Simulation summary

| formula | symmetry | case | functional | remark | result |
|---|---|---|---|---|---|
| sapphire (Al₂O₃) | - | La replacing Al next to La replacing Al, charge +1, spin 1/2, about C1 symmetry, nucleus: La with 10 O at 2.11 to 3.05 Å, part of the defect, 2.64 Å from the atom with the most spin | r²SCAN on HSE06 geometries | - | net spin on the atom (in its Voronoi cell) -0.002 electrons |
| Ti/Ir(110) (single adatom) | - | - | transition-state theory on PBEsol | the same calculation in r2SCAN+rVV10 missed its lab check on barriers | rate per path of hopping in the second easiest direction (25 °C) 1.2e-12 s⁻¹; rate per path of hopping in the second easiest direction (100 °C) 8.8e-08 s⁻¹; rate per path of hopping in the second easiest direction (250 °C) 0.032 s⁻¹; rate per path of hopping in the second easiest direction (400 °C) 38 s⁻¹ |
| amorphous In-Ga-Zn oxide (In:Ga:Zn = 4:1:1) | - | O atom (bonded to 2 In and 1 Ga; 2.50 Å from the defect) at an O vacancy with one H 4.1 Å away (charge -1; as H on metal; the missing O was bonded to 3 In and 1 Ga; the metals nearest to the vacant site are In at 1.6 Å, In at 1.7 Å, In at 2.5 Å, In at 3.3 Å and In at 3.4 Å) | LAK on r²SCAN geometries | such values missed their lab check; a learned potential made the glass; it may ionize in a larger cell; metals trap two of the electrons, and in HSE06 such forms are almost never as stable as charge +1 | quadrupole coupling C_Q of ¹⁷O 5.65 MHz |
| reaction Co(tmeda)Cl2* + O* → Co(CH3N(CH3)CH2CHN(CH3)CH3)Cl2* + OH* on Co(0001) | - | tmeda: tetramethylethylenediamine | harmonic transition-state theory on RPBE//rev-vdW-DF2 | a bond is so stretched that an adsorbate may be little more than its pieces; the barrier may be far too high, as the path may not begin at the reactant's lowest pose; further bonds break past the saddle | log10 of the forward rate constant in s⁻¹ (200 °C, per site at unit coverages) -9.7; log10 of the forward rate constant in s⁻¹ (300 °C, per site at unit coverages) -5.4; log10 of the forward rate constant in s⁻¹ (400 °C, per site at unit coverages) -2.4 |
| amorphous In-Ga-Zn-O (In:Ga:Zn = 2:1:3) | - | O atom (bonded to 2 In and 2 Zn at 1.92 to 2.41 Å), quenched, defect-free, sample ID 3 | HSE06 on r²SCAN geometries | such values missed their lab check; a learned potential made the glass | quadrupole coupling C_Q of ¹⁷O -4.27 MHz |
| a shorted capacitor of polar (Pca21) ZrO2 (001) between Mo(110) electrodes | - | 8 cation planes thick, bcc Mo strained to fit the film, abrupt single-domain model, polarization counted from cubic fluorite, with 1/2 O removed and 1/2 F added for each outermost cation at its top interface, polarized toward the top interface | RPBE on r²SCAN+rVV10 geometries | not checked against measurements | shift of the top interface's electron barrier from the stoichiometric interface's 0.22 eV |
| breakdown of Ru(PF₂)(PF₃)₂ already adsorbed on ruthenium (0001) into Ru(PF₃)₂* and PF₂* | - | - | harmonic transition-state theory on r²SCAN+rVV10//rev-vdW-DF2 | the same calculation in rev-vdW-DF2 missed its lab check on barriers; a ligand is bound by another atom than usual | log10 of the backward rate constant in s⁻¹ (300 °C, per site at unit coverages) 7.4 |
| Cu(P(CH3)3)(acac) adsorbed on Al-terminated θ-CuAl2(001) precovered with 10.9 Al per nm² | - | 1.83 nm² cell, acac: acetylacetonate | rev-vdW-DF2 | this method missed its lab check on clean surfaces; the surface itself rearranges; an adsorbed state may be short-lived; it may split as it lands | adsorption energy (negative if bound) -3.04 eV |
| (0001) GaN capped with Al₂O₃ | - | Ga vacancy (charge -1; spin moment 2 μB; 6.1 Å into the GaN from the interface at the Ga face (0001) of GaN; nearest its centre are N at 2.0 Å, N at 2.1 Å and N at 2.2 Å) in a stack | PBEsol on HSE06 geometries | atoms' shifts narrowly missed their lab check; one small model of the interface; the glass has partly ordered | initial-state N 1s binding-energy shift caused by the defect (one atom 2.0 Å from the defect's centre) -0.99 eV; initial-state N 1s binding-energy shift caused by the defect (one atom 2.1 Å from the defect's centre) -1.30 eV; initial-state N 1s binding-energy shift caused by the defect (one atom 2.2 Å from the defect's centre, the lower in value of 2 sorts there) -0.26 eV; initial-state N 1s binding-energy shift caused by the defect (one atom 2.2 Å from the defect's centre, the higher in value of 2 sorts there) -0.17 eV; initial-state Ga 2p binding-energy shift caused by the defect (one atom 3.0 Å from the defect's centre) -0.51 eV; initial-state Ga 2p binding-energy shift caused by the defect (mean over 2 atoms 3.1 Å from the defect's centre, the 3rd highest in value of 3 sorts there) -0.62 eV |
| ferroelectric Pca2_1 Hf₀.₅Zr₀.₅O₂(001) film sandwiched between Mo(110) electrodes under short-circuit conditions | - | thickness 8 cation planes, ordered alloy, bcc Mo electrodes strained onto the film, abrupt single-domain, P with respect to cubic fluorite, top interface with its first electrode layer replaced by Ti | RPBE on r²SCAN+rVV10 geometries | not checked against measurements | energy difference between the polarities (polarized up minus down) 0.69 J/m² |
| a-In₂O₃ | - | O atom (bonded to 4 In; 3.28 Å from the defect) at an O vacancy (charge +2; the missing O was bonded to 4 In; nearest metals In at 2.1 Å, In at 2.3 Å, In at 2.6 Å, In at 2.7 Å and In at 3.3 Å) | r2SCAN meta-GGA | not checked against measurements; a learned potential made the glass; without the cell's charged background, about 0.2 eV higher per unit of positive charge; with the core hole its sign may differ | initial-state O 1s binding-energy shift (relative to its element's mean in the defect-free film) 0.28 eV; initial-state O 1s binding-energy shift (relative to the same atom without the defect) 0.14 eV |
| wurtzite GaN with Ca on 16.7% of the cation sites and Zr on 16.7% of the cation sites | - | (0001) film at +2% biaxial strain, one quasi-random Ga32Ca8Zr8N48 cell | r²SCAN+rVV10 | not checked against measurements | longitudinal sound speed along c at open circuit 6.42 km/s |
| hexagonal ZnO | P6₃mc | Sn_Zn at an (a+c)-type threading mixed dislocation, b = 1/3⟨11-23⟩, line direction [0001], slip plane (1-100), lowest-energy core found, one defect every 10.4 Å along the line | HSE06 on r²SCAN geometries | not checked against measurements | most stable charge state (at the core, Fermi level at mid-gap) 2 e; most stable charge state (in the bulk, Fermi level at mid-gap) 2 e; transition level above the bulk valence band (+2/0, at the core) 2.31 eV; transition level above the bulk valence band (+2/+1, in the bulk) 2.29 eV |
| extra oxygen atom in an interstitial position near the SiO₂/SiC(11-20) boundary (4H polytype) | - | 1.1 Å into the 4H-SiC from interface 2, bonded to 2 Si at charge 0, bonded to 2 Si at charge -2 | HSE06 hybrid DFT | one site in one model; its rebonding leaves an atom further out short of a bond; its depth differs with its charge | net spin moment (charge state -2) 0.00 μB; length of the O atom's shortest bond, to Si (charge state -2) 1.641 Å; intrinsic atomic orbital (IAO) charge of the O atom (charge state -2) -0.92 e |
| CaF2 | Fm-3m | Ni migration by the interstitial mechanism, path: the lowest for long-range travel, charge +2 | DFT (PBEsol) | a rival form or path lies close; the supercell may bias an open shell's anisotropy; not checked against measurements | lowest principal value of the saddle's elastic dipole less the ground state's orientation average (positive if it expands the crystal) 0.3 eV; middle principal value of the saddle's elastic dipole less the ground state's orientation average (positive if it expands the crystal) 4.9 eV; highest principal value of the saddle's elastic dipole less the ground state's orientation average (positive if it expands the crystal) 14.4 eV |
| β-SiC | - | Au replacing Si, most stable configuration of each charge state | HSE06 hybrid DFT | the spin is unsure; not checked against measurements | relaxation volume (charge -1, Fermi level at the valence band top) 9.2 Å³; relaxation volume (charge -1, Fermi level at the conduction band bottom) 9.6 Å³; slope of the formation energy with tensile biaxial strain in the (001) plane (charge -1, Fermi level at the valence band top) -177 meV/%; slope of the formation energy with tensile strain under uniaxial stress along [110] (charge -1, Fermi level at the valence band top, minimum over orientations) -118 meV/%; slope of the formation energy with tensile strain under uniaxial stress along [110] (charge -1, Fermi level at the valence band top, maximum over orientations) -68 meV/% |
| cubic Sc₂O₃ | Ia-3 | Mo in an interstitial position, μ_i = μ_i(pure element) for every species | HSE06 hybrid DFT | a lower state may be missing; a hybrid suits this metal reservoir poorly; not checked against measurements | formation energy with Fermi level at valence band top (charge +1) 0.95 eV; formation energy with Fermi level at valence band top (charge 0) 5.27 eV |
| O-covered Mo(110) (0.50 ML, threefold sites, 2×1) | - | Cl atom (bonded to W, and to 3 Mo of the surface) of intact adsorbed WCl5, surface coverage 0.89 nm⁻² | r²SCAN ΔSCF on r²SCAN+rVV10 geometries | not checked against measurements; partly dissociated, with a bond stretched by over 18%; at best metastable, as a reacted form is lower | core-level Cl 2p3/2 binding-energy shift (relative to Cl bonded to H in gaseous HCl, after adding the adsorbate-free surface's work function) -3.19 eV; initial-state part of the Cl 2p3/2 shift (relative to Cl bonded to H in gaseous HCl, after adding the adsorbate-free surface's work function) 1.12 eV; final-state (screening) part of the Cl 2p3/2 shift (relative to Cl bonded to H in gaseous HCl, after adding the adsorbate-free surface's work function) -4.31 eV |
| reaction Sc(Me-amd)Cp2* → Sc(CH3NC(CH3)NCH2)Cp2* + H* on Al/Sc-terminated Al3Sc(111) precovered with 6.9 H per nm² | - | 2.03 nm² cell, Me-amd: N,N'-dimethylacetamidinate | rev-vdW-DF2 | this method missed its lab check on clean surfaces' barriers; the search may have missed a lower arrangement of the layer | activation barrier from the adsorbed reactant 1.34 eV; energy of the transition state relative to the gas-phase reactant 0.42 eV; energy of the transition state less that on the clean surface, both relative to the gas 0.41 eV |
| elementary step Si₂H₆* → SiH₃SiH₂* + H* on the Si termination of TaSi₂(10-12) at 9.2 nm⁻² Cl precoverage | - | A = 1.53 nm² | optB88-vdW//rev-vdW-DF2 | the same calculation in rev-vdW-DF2 missed its lab check on clean surfaces' barriers; the layer has a lower arrangement that the search missed; the surface itself rearranges; counts from the reactant's rearranged layer; the top may be too high, as its layer is in a higher form than the reactant's; may include a further rebuilding of the surface; the layer is metastable; no saddle was found on the path | energy of the proposed path's top relative to the gas-phase reactant 1.46 eV |
| breaking of the Si-N bond by H₂F₃⁻(aq) in SiN_x modeled as the cluster Si(NHSiH₃)(OH)₂-NHSiH₃ | - | 3 additional explicit H₂O, etchant at 1 mol L⁻¹, associative reaction path | LC-ωPBE-D3(BJ)/SMD//B3LYP-D4 | this method missed its lab check; the change with temperature is unreliable; ωB97M-V's Si-N barriers are far below those from measured etch rates | log10 of the Eyring rate per bond in s⁻¹ (80 °C, 1 mol/L of etchant) 2.6 |
| S diffusion along the coincidence interface of Mo(001) with TiN(001) | - | lattices matched 8:9 by surface cells, in-plane rotation 45°, TiN lattice strained to fit by -0.7% and -0.7% | DFT (PBEsol) | the same calculation in r2SCAN missed its lab check; an idealized interface | energy of the substitutional S above the most stable state of S there 0.00 eV; energy of the pair of substitutional S and a vacancy on Mo sites above the most stable state of S there 0.24 eV; energy of the S interstitial or interstitialcy above the most stable state of S there 0.39 eV |
| Si(100)-(2×1), with one NH2 and one H on each dimer, and every NH2 on the same side of the row | - | reaction N-H* + SiH3(NiPr2) → N-SiH3* + HNiPr2 (first ligand exchange), 1.18 nm² cell | r²SCAN+rVV10 | - | zero-point correction to the activation barrier (from the adsorbed state) 0.02 eV; zero-point correction to the transition-state energy (relative to the separated reactants) 0.05 eV; zero-point correction to the adsorption energy before reaction 0.03 eV; zero-point correction to the reaction energy (from the separated reactants to the separated products) 0.03 eV |
| bare CoSi2(111), ending in a Si-Co-Si trilayer | - | ordered monolayer of the thiol C8H18S (R-SH → RS* + ½ H2, R = octyl), surface density 3.28 molecules per nm², 2 in each cell | BEEF-vdW on rev-vdW-DF2 geometries | not checked against measurements | reaction energy per molecule (from the uncoated surface and the gas, negative if favourable) -1.63 eV; work function of the uncoated surface 5.37 eV |
| near-interface trivalent silicon (two Si back bonds, one O back bond), HfO₂ on Si(001) | - | 0.6 Å into the Si from interface 2, the lower (001) face of Si against HfO2, total charge 0, reaction: Si-H + HF → Si-F + H2 | r2SCAN meta-GGA | one path at one site in one model; not checked against measurements | energy of the initial state relative to the neutral passivated site alone and HF in the gas -0.10 eV; energy of the transition state relative to the neutral passivated site alone and HF in the gas 1.02 eV; energy of the final state relative to the neutral passivated site alone and HF in the gas -1.36 eV; reaction energy from separated reactants to separated products -1.38 eV |
| intermediate in the aqueous cleavage of the Si-C bond of Si(OH)2-CH2 in the ring Si(OH)2CH2(SiH2CH2) (a cluster model of SiC or SiCO) by HF | - | 3 further explicit waters, etchant at 1 mol/L, associative path; at this point: adduct | ωB97M-V/SMD//B3LYP-D4 | - | Si-C Wiberg bond order (bond to the leaving group) 0.65; intrinsic atomic orbital charge on the central Si 1.71 e; intrinsic atomic orbital charge on the leaving C -1.13 e; Si-F Wiberg bond order (new bond) 0.42 |
| orthorhombic Si₂N₂O | Cmc2₁ | C replacing N next to B replacing Si, most stable configuration of each charge state | HSE06 hybrid DFT | the pair may not be bound; the supercell may bias an open shell's anisotropy; its two charges lie on unlike sites or axes; not checked against measurements | transition level above the valence band top at a hydrostatic volume change of -1.5% (-1/-2) 4.125 eV; transition level above the valence band top at a hydrostatic volume change of +1.5% (-1/-2) 4.036 eV; transition level above the valence band top at -2% biaxial strain in the (001) plane (-1/-2) 4.252 eV; transition level above the valence band top at +2% biaxial strain in the (001) plane (-1/-2) 3.959 eV; transition level above the valence band top at -1% strain under uniaxial stress along [100] (-1/-2) 4.116 eV; transition level above the valence band top at +1% strain under uniaxial stress along [100] (-1/-2) 4.038 eV |
| non-crystalline SiO₂ bearing 4.1 surface OH groups per nm² | - | reaction O-H* + SiH3(NsBu2) → O-SiH3* + HNsBu2 (first ligand exchange; NsBu2 = di-sec-butylamido), simulation cell of area 1.45 nm² | r²SCAN+rVV10 | not checked against measurements; one patch of a glass that a learned potential made | adsorption energy before reaction (negative if bound) -1.08 eV; reaction energy (from the separated reactants to the separated products) -0.71 eV; reaction energy (from the separated reactants to the separated products, at the best site found) -0.82 eV; reaction energy (from the separated reactants to the adsorbed products, before desorption) -1.39 eV; desorption energy of the gaseous product 0.68 eV |
| gas-phase ligand exchange Ir(Me-amd)(CO)2 + SiH3N(CH3)2 → Ir(N(CH3)2)(CO)2 + SiH3N(C(CH3)(NCH3))(CH3) | - | Me-amd: N,N'-dimethylacetamidinate | ωB97M-V//ωB97X-D3(BJ) | not checked against measurements | reaction enthalpy at 298 K 108.2 kJ/mol; Gibbs energy of reaction at 100 °C and 1 bar 111.3 kJ/mol; Gibbs energy of reaction at 200 °C and 1 bar 111.6 kJ/mol; Gibbs energy of reaction at 300 °C and 1 bar 111.7 kJ/mol; Gibbs energy of reaction at 400 °C and 1 bar 111.8 kJ/mol |
| polar α-In₂Se₃-type monolayer Ga₂S₃ carrying a H-WTe₂ monolayer on top | - | 1×1 on 1×1 cells, the polar layer strained to fit, the polar layer's dipole away from H-WTe2, which lies on its sixfold side | rev-vdW-DF2 | not checked against measurements; rough, as the gap is nearly or fully closed | electrostatic potential step (vacuum above minus below) -1.177 V |
| elementary step SiH₂I₂* → SiHI₂* + H* on the Si termination of NbSi₂(10-12) at 16.3 nm⁻² F precoverage | - | A = 1.53 nm² | r²SCAN+rVV10//rev-vdW-DF2 | the same calculation in rev-vdW-DF2 missed its lab check on clean surfaces' barriers; the layer has a lower arrangement that the search missed; the surface itself rearranges; the layer rearranges into a higher form than its reference, and a lower one may exist; may include a further rebuilding of the surface; only an estimate, as no saddle converged | energy of the transition state relative to the gas-phase reactant 1.80 eV |
| gaseous SbH2Cl | - | name: chlorodihydridoantimony | binary-encounter-Bethe (BEB) theory on G0W0 levels//ωB97X-D3(BJ) | this method missed its lab check | peak total electron-impact ionization cross section 9.19 Å² |